Simulation summary

With r²SCAN+SOC, we obtain for a neutral N vacancy defect (Vac_N) (next to 2 Hf and 4 Ti) in ordered Hf1.5Ti0.5CN (space group P4mm) (32 atoms/cell) a density of states within about 0.4 eV of the Fermi energy of 0.240 states/eV per atom. Calculations on a neutral Sb interstitial (Sb_i) in SbOBr3 (space group C2/m) (30 atoms/cell) with DFT-LDA (remark: doubtful: the average over energy may be far from the value at the Fermi level itself, and can even change the other way) yield a density of states within about 0.4 eV of the Fermi energy of 0.326 states/eV per atom. Calculations on an α-zirconium(11-20) slab (film thickness 9.6 Å) with DFT-LDA yield a density of states within about 0.4 eV of the Fermi energy of 1.468 states/eV per atom. With rev-vdW-DF2, we obtain for RuO2 (space group P42/mnm) a density of states within about 0.4 eV of the Fermi energy of 0.644 states/eV per atom. Calculations on Ga substituting for Si (10-fold site) in CoNiSi4 (space group Pmmn) (1 in 16) with DFT (PBEsol) yield a density of states within about 0.4 eV of the Fermi energy of 0.229 states/eV per atom. With DFT-LDA, we obtain for MnP-type nickel monosilicide a density of states within about 0.4 eV of the Fermi energy of 0.287 states/eV per atom. With DFT-LDA, we obtain for PdPtSi2 (space group Pmc21) a density of states within about 0.4 eV of the Fermi energy of 0.253 states/eV per atom. With DFT (PBE), we obtain for Lu8Te (space group P-62m) a density of states within about 0.4 eV of the Fermi energy of 1.044 states/eV per atom.